- Al$_2$Au in Fm$\bar{3}$m, no. 225, fluorite structure, uniaxial tension along [100], all other stress components relaxed: RPBE (remark: not checked against measurements; in r2SCAN an instability sets in before the peak) engineering tensile strain at the peak stress 35 %
- clean W(110) surface, reaction HfCp(NMe2)3 → C11H22HfN3* + H* (by C-H scission; HfCp(NMe2)3 = (cyclopentadienyl)tris(dimethylamido)hafnium) at a full inhibitor layer of aniline (bound by aniline → C6H6N* + ½ H2; 2.0 per nm²), 1.48 nm² supercell, gas pressure 10 Pa: transition-state theory on r2SCAN+rVV10 (remark: not checked against measurements; its electronic state is in doubt; with estimated vibrations) Arrhenius activation energy of the reaction from the adsorbed state (250 °C) 0.42 eV, log10 of the prefactor of the reaction from the adsorbed state in s⁻¹ (250 °C) 8.2, log10 of the rate constant of the reaction from the adsorbed state in s⁻¹ (250 °C) 4.2
- a-HfO$_2$/a-SiO$_2$ stack, O atom (bonded to 1 Si at 1.63 Å and 2 Hf at 2.08 to 2.22 Å; 4.7 Å from the defect's centre; 1.0 Å into the amorphous HfO2 from the interface) at an O vacancy (charge -2; 3.1 Å into the amorphous SiO2 from the interface) in a stack: PBEsol ΔSCF on HSE06 geometries (remark: atoms' shifts narrowly missed their lab check; one small model of the interface) core-level O 1s binding-energy shift (relative to the same atom without the defect) -0.60 eV, initial-state part of the O 1s shift (relative to the same atom without the defect) -0.55 eV, final-state (screening) part of the O 1s shift (relative to the same atom without the defect) -0.05 eV
- gas-phase reaction Li(OAc) → Li + OAc: ωB97M-V//PBE0-D3(BJ) (remark: not checked against measurements) bond dissociation enthalpy at 298 K 514.1 kJ/mol, Gibbs energy of reaction at 298 K and 1 bar 477 kJ/mol, Gibbs energy of reaction at 500 K and 1 bar 452 kJ/mol, Gibbs energy of reaction at 700 K and 1 bar 426 kJ/mol